quartz (SiO2) (P3221), Re substituting for Si, in its lowest form at each charge by DFT-HSE06 (remark: the supercell may bias an open shell's anisotropy; not checked against measurements) => transition level above the valence band top at a hydrostatic volume change of -1.5% (+1/0) 3.829 eV, transition level above the valence band top at a hydrostatic volume change of +1.5% (+1/0) 3.784 eV, transition level above the valence band top at -2% biaxial strain in the (001) plane (+1/0) 3.819 eV, transition level above the valence band top at +2% biaxial strain in the (001) plane (+1/0) 3.810 eV, transition level above the valence band top at -1% strain under uniaxial stress along [100] in the most favourable orientation (+1/0) 3.806 eV, transition level above the valence band top at +1% strain under uniaxial stress along [100] in the most favourable orientation (+1/0) 3.779 eV
α-GaN, Mo in an interstitial position, in its lowest form at each charge by DFT-HSE06 (remark: not checked against measurements) => transition level above the valence band top at a hydrostatic volume change of -1.5% (+3/+2) 1.525 eV, transition level above the valence band top at a hydrostatic volume change of +1.5% (+3/+2) 1.564 eV, transition level above the valence band top at -2% biaxial strain in the (001) plane (+3/+2) 1.420 eV, transition level above the valence band top at +2% biaxial strain in the (001) plane (+3/+2) 1.480 eV, transition level above the valence band top at -1% strain under uniaxial stress along [100] in the most favourable orientation (+3/+2) 1.473 eV, transition level above the valence band top at +1% strain under uniaxial stress along [100] in the most favourable orientation (+3/+2) 1.490 eV
BN (F-43m), vacancy of B, in its lowest form at each charge by DFT-HSE06 (remark: not checked against measurements) => transition level above the valence band top at a hydrostatic volume change of -1.5% (0/-1) 2.284 eV, transition level above the valence band top at a hydrostatic volume change of +1.5% (0/-1) 2.259 eV, transition level above the valence band top at -2% biaxial strain in the (001) plane in the most favourable orientation (0/-1) 2.095 eV, transition level above the valence band top at +2% biaxial strain in the (001) plane in the most favourable orientation (0/-1) 1.999 eV, transition level above the valence band top at -1% strain under uniaxial stress along [110] in the most favourable orientation (0/-1) 2.201 eV, transition level above the valence band top at +1% strain under uniaxial stress along [110] in the most favourable orientation (0/-1) 2.162 eV
diamond cubic Si, defect pair of substitutional Al and substitutional Ga, in its lowest form at each charge by DFT-HSE06 => transition level above the valence band top at a hydrostatic volume change of -1.5% (0/-1) 0.480 eV, transition level above the valence band top at a hydrostatic volume change of +1.5% (0/-1) 0.513 eV, transition level above the valence band top at -2% biaxial strain in the (001) plane in the most favourable orientation (0/-1) 0.415 eV, transition level above the valence band top at +2% biaxial strain in the (001) plane in the most favourable orientation (0/-1) 0.377 eV, transition level above the valence band top at -1% strain under uniaxial stress along [110] in the most favourable orientation (0/-1) 0.441 eV, transition level above the valence band top at +1% strain under uniaxial stress along [110] in the most favourable orientation (0/-1) 0.478 eV
α-Ge, substitutional Mg, in its lowest form at each charge by DFT-HSE06 => transition level above the valence band top at a hydrostatic volume change of -1.5% (-1/-2) 0.200 eV, transition level above the valence band top at a hydrostatic volume change of +1.5% (-1/-2) 0.185 eV, transition level above the valence band top at -2% biaxial strain in the (001) plane in the most favourable orientation (-1/-2) 0.157 eV, transition level above the valence band top at +2% biaxial strain in the (001) plane in the most favourable orientation (-1/-2) 0.041 eV, transition level above the valence band top at -1% strain under uniaxial stress along [110] in the most favourable orientation (-1/-2) 0.163 eV, transition level above the valence band top at +1% strain under uniaxial stress along [110] in the most favourable orientation (-1/-2) 0.167 eV
2H-AlN, defect pair of Ge substituting for Al and O substituting for N, in its lowest form at each charge by DFT-HSE06 (remark: not checked against measurements) => transition level above the valence band top at a hydrostatic volume change of -1.5% (0/-2) 5.430 eV, transition level above the valence band top at a hydrostatic volume change of +1.5% (0/-2) 5.276 eV, transition level above the valence band top at -2% biaxial strain in the (001) plane (0/-2) 5.571 eV, transition level above the valence band top at +2% biaxial strain in the (001) plane (0/-2) 5.098 eV, transition level above the valence band top at -1% strain under uniaxial stress along [100] in the most favourable orientation (0/-2) 5.407 eV, transition level above the valence band top at +1% strain under uniaxial stress along [100] in the most favourable orientation (0/-2) 5.310 eV
4H-SiC, Be substituting for Si, in its lowest form at each charge by DFT-HSE06 (remark: not checked against measurements) => transition level above the valence band top at a hydrostatic volume change of -1.5% (-1/-2) 1.170 eV, transition level above the valence band top at a hydrostatic volume change of +1.5% (-1/-2) 1.190 eV, transition level above the valence band top at -2% biaxial strain in the (001) plane (-1/-2) 1.120 eV, transition level above the valence band top at +2% biaxial strain in the (001) plane (-1/-2) 1.112 eV, transition level above the valence band top at -1% strain under uniaxial stress along [100] in the most favourable orientation (-1/-2) 1.125 eV, transition level above the valence band top at +1% strain under uniaxial stress along [100] in the most favourable orientation (-1/-2) 1.156 eV
alpha-Al2O3, Ca substituting for Al, in its lowest form at each charge by DFT-HSE06 (remark: the supercell may bias an open shell's anisotropy; not checked against measurements) => transition level above the valence band top at a hydrostatic volume change of -1.5% (+1/0) 0.626 eV, transition level above the valence band top at a hydrostatic volume change of +1.5% (+1/0) 0.665 eV, transition level above the valence band top at -2% biaxial strain in the (001) plane (+1/0) 0.633 eV, transition level above the valence band top at +2% biaxial strain in the (001) plane (+1/0) 0.457 eV, transition level above the valence band top at -1% strain under uniaxial stress along [100] in the most favourable orientation (+1/0) 0.655 eV, transition level above the valence band top at +1% strain under uniaxial stress along [100] in the most favourable orientation (+1/0) 0.597 eV